First-principles data

MgZnTe2 in I-42d by HSE06 -> computed least direct gap 2.72 eV, computed band gap with spin-orbit coupling 2.43 eV
Li5MgZnAs3 in P3m1 by r²SCAN -> computed least direct gap 1.45 eV
NiGeO3 in R-3 by r2SCAN+U+rVV10 -> computed least direct gap 3.81 eV, computed band gap with spin-orbit coupling 3.71 eV
Cu2Ti3Nb2O12 in C2 by HSE06 -> computed least direct gap 2.63 eV, density 4.20 g/cm³, energy above competing phases 11 meV/atom
BaCaTaN3 in Cc by r2SCANh -> computed least direct gap 3.45 eV, density 5.90 g/cm³, energy above competing phases 34 meV/atom
scheelite-type CsReO4 by r2SCANh -> computed least direct gap 5.80 eV, density 4.95 g/cm³, energy above competing phases -204 meV/atom [expt.: CsReO4 (orthorhombic H0_4, Pnma): density 4.99 g/cm³]
CaGe(BO3)2 in R-3 by HSE06 -> computed least direct gap 6.94 eV, computed band gap with spin-orbit coupling 6.70 eV
Na2AgAuS2 in C2/m by r2SCANh -> computed least direct gap 3.28 eV, computed band gap with spin-orbit coupling 2.74 eV, density 5.32 g/cm³, energy above competing phases 43 meV/atom